Calculated properties

Compound & Case & Theory & Remark & Result \\
\hline
α-AlF3(01-12) with one added AlF3 unit & ligand transfer F* + B(CH3)3 → CH3* + BF(CH3)2, which hands CH3 to the added Al atom (originally bonded to 5 F), 1.92 nm² cell & r²SCAN+rVV10 & not checked against measurements & reactant adsorption energy before reaction (negative means binding) -0.73 eV; energy of the adsorbed products relative to the separated reactants, before desorption -0.04 eV; energy of reaction from isolated reactants to desorbed products, with the surface in its most stable structure found 0.22 eV \\
clean GaP(110) & etch step *GaF2 + HF(g) → *GaF2-F + H (on 1 P), where F is shared with Ga (HF splitting its H-F bond; once the site has reacted with 2 HF), surface unit cell of 1.25 nm² & RPBE//r²SCAN+rVV10 & not checked against measurements & reactant adsorption energy before reaction (negative means binding) -0.39 eV; energy of the product relative to the separated reactants -0.47 eV \\
OH-terminated α-cristobalite SiO2(101), 4.9 single SiOH/nm² & reaction O-AlEt2* + O3 → O-AlEt(OOOEt)* (oxidant's insertion; following O-H* + AlEt3 → O-AlEt2* + C2H6; the grafted Al is bonded to one O and one OH of the surface), surface cell area 1.63 nm² & r²SCAN+rVV10 & not checked against measurements; an electron probably moves on adsorption; the surface has already gained unpaired spins & reactant adsorption energy (negative if bound) -1.60 eV \\
bare InAs(110) & reaction As(CH3)3(g) → As(CH3)2* + CH3* (dissociative adsorption; As(CH3)2 goes to the As atom and CH3 to the In atom) at two bonded surface atoms (bare In and bare As), surface cell area 1.57 nm² & r²SCAN+rVV10 & not checked against measurements & reactant adsorption energy (negative if bound) -1.09 eV; E(product) − E(separated reactants) -0.82 eV \\
β-phase Si3N4(0001) with surface group densities of 6.0 nm⁻² (NH2) and 6.0 nm⁻² (NH) & reaction Hf-N-H* + TiCl4 → Hf-N-TiCl3* + HCl (next cycle's ligand exchange; following N-H* + HfCl4 → N-HfCl3* + HCl and then N-HfCl3* + NH3 → N-HfCl2(NH2)* + HCl and then N-HfCl2(NH2)* + NH3 → N-HfCl(NH2)2* + HCl and then N-HfCl(NH2)2* + NH3 → N-Hf(NH2)3* + HCl; the grafted Hf is bonded to one N and two NH2 of the surface), surface cell area 1.50 nm² & r²SCAN+rVV10 & not checked against measurements & reactant adsorption energy (negative if bound) -2.18 eV; reaction energy after desorption of the gaseous product, relative to the separated reactants -0.90 eV; reaction energy ΔE, separated reactants → separated products, at the most favorable site found -1.00 eV; E(adsorbed products) − E(separated reactants), before desorption -2.06 eV; product desorption energy 1.16 eV \\
Ge(100)-(2×1), with one H on each dimer atom & etch step (*Ge)2(*GeH)Ge• + SF4(g) → (*Ge)2(*GeH)GeF + SF3(g) (the dangling bond taking F from SF4), 1.28 nm² cell & RPBE//r²SCAN+rVV10 & not checked against measurements & E_ads of the reactant (negative if bound) 0.06 eV; reaction energy ΔEr (free reactants to adsorbed products, desorption excluded) -0.36 eV \\
silicon (100)-(2×1) with a single bromine on each dimer atom & etch step (*Si)2SiBr2 + Cl(g) → (*Si)SiBr2Cl + *Si• (Cl• breaking the Si-Si back bond; once the site has reacted with 1 Br2), surface unit cell of 1.18 nm² & RPBE//r²SCAN+rVV10 & not checked against measurements; includes the strain of a crowded layer; one ligand starts as a bridge to another atom; without the halogen atom's spin-orbit coupling & reactant adsorption energy before reaction (negative means binding) -0.34 eV \\
a-Ta2O5 with 4.7 OH/nm² & reaction O-Zr(C5H5)(NMe2)2* + H2O → O-Zr(C5H5)(NMe2)(OH)* + HNMe2 (co-reactant's ligand exchange; following O-H* + ZrCp(NMe2)3 → O-Zr(C5H5)(NMe2)2* + HNMe2; the grafted Zr is bonded to one O of the surface; one surface proton has also moved), surface cell area 1.27 nm² & HSE06-D3(BJ)//r²SCAN+rVV10 & not checked against measurements; one patch of a glass that a learned potential made; the starting surface has a lower form & reactant adsorption energy (negative if bound) -0.98 eV; reaction energy ΔE, separated reactants → separated products, at the most favorable site found -0.51 eV \\
bare GaSb(110) & reaction AsH2C(CH3)3(g) → AsH2* + C(CH3)3* (dissociative adsorption; AsH2 goes to the Ga atom and C(CH3)3 to the Sb atom) at two bonded surface atoms (bare Ga and bare Sb), surface cell area 1.58 nm² & rev-vdW-DF2//r²SCAN+rVV10 & not checked against measurements & reactant adsorption energy (negative if bound) -0.77 eV; E(product) − E(separated reactants) -0.76 eV \\
bare AlN (10-10) surface & reaction PH3(g) → PH2* + H* (dissociative adsorption; PH2 goes to the Al atom and H to the N atom) at two top atoms that face each other across a trough (bare Al and bare N), 1.23 nm² surface cell & r²SCAN+rVV10 & not checked against measurements & E_ads before reaction (negative = bound) -1.16 eV; E(product) − E(separated reactants) -1.86 eV \\
3C-SiC(001)-2×1 with the rest of the surface covered by H & reaction B(CH3)3(g) → B(CH3)2* + CH3* (dissociative adsorption) at the two atoms of one dimer (bare Si and bare Si), surface cell area 1.52 nm² & rev-vdW-DF2//r²SCAN+rVV10 & not checked against measurements & reactant adsorption energy (negative if bound) -0.53 eV; E(product) − E(separated reactants) -2.40 eV \\
hydroxylated monoclinic HfO2(-111), with 2.3 terminal OH and 2.3 bridging OH per nm² & reaction O-H* + GaCl3 → O-GaCl2* + HCl (first ligand exchange), 1.31 nm² surface cell & r²SCAN+rVV10 & not checked against measurements & E_ads before reaction (negative = bound) -2.75 eV; ΔE from infinitely separated reactants to infinitely separated products -1.32 eV; energy of reaction with all products still adsorbed, relative to the isolated reactants -1.94 eV; gaseous product desorption energy 0.62 eV \\